DFT results

Compound & System & Method & Remark & Calculated band gap of the slab (before the kick) [eV] \\
\hline
initially bare Si(100), with buckled dimers (p(2×2)), then modified (added F: 13.5 per nm²) & recoil ejection of F from the surface, kick along the outward normal to the F atom, which has 1 F-Si bond to the surface and is outermost, 1.18 nm² cell at 0 K & r²SCAN & on a coarse k-mesh that may miss the band edges & 1.86 \\
Si0.5Ge0.5(100)-(2×1), with one H on each dimer atom, then modified (H replaced by F: 4.9 per nm²) & recoil ejection of SiF3 from the surface, kick along the outward normal to the group SiF3 as a whole, which has 1 Si-Ge bond to the surface and whose Si lies 0.89 Å below the highest atom, 1.22 nm² cell at 0 K & r²SCAN & on a coarse k-mesh that may miss the band edges & 0.64 \\
α-cristobalite SiO2(101) with 4.9 OCH3 per nm² & recoil ejection of CH3 from the surface, kick along the outward normal to the group CH3 as a whole, which has 1 C-O bond to the surface and whose C lies 1.02 Å below the highest atom, 1.63 nm² cell at 0 K & r²SCAN & on a coarse k-mesh that may miss the band edges & 6.32 \\